Simulation summary

- A15 Mo3Si, substitutional Re on the Si site (ReSi), 1 in every 8 substituted: HSE12s density of states within about 0.4 eV of the Fermi level 0.495 states/eV per atom
- tetragonal As1 F2 O1 Sb1 Sr2 Ti2 (space group I4mm), substitutional N on the O site (NO), 1 in every 4 substituted: hybrid DFT (HSE06) (remark: doubtful: the cell isn't fully relaxed) density of states within about 0.4 eV of the Fermi level 0.241 states/eV per atom
- trigonal Co5 Rh1 Ru2 (space group P3m1): DFT (r2SCAN) density of states within about 0.4 eV of the Fermi level 0.983 states/eV per atom, spin polarisation near the Fermi level -22.04 %, largest spin moment on one atom 1.960 μB
- Hf2AlGe4 (space group P-4m2), Zn substituting for Al, 12.5% Zn: DFT-PBEsol density of states within about 0.4 eV of the Fermi level 0.268 states/eV per atom